DFT results

RPBE against the same mixture relaxed again run on LiNb2O5 (Cmcm), compare: mixture finished: energy in RPBE above the mixture of its competing phases = 12 meV per atom
RPBE against the same mixture relaxed again run on Pm2YSi2 (P4/mbm), compare: mixture finished: energy in RPBE above the mixture of its competing phases = -28 meV per atom
RPBE against the same mixture relaxed again run on tetragonal PtTl2 (I4/mcm), compare: mixture finished: energy in RPBE above the mixture of its competing phases = 16 meV per atom
RPBE against the same mixture relaxed again run on orthorhombic Ag4Cd3Sn (Pmma), compare: mixture finished: energy in RPBE above the mixture of its competing phases = 28 meV per atom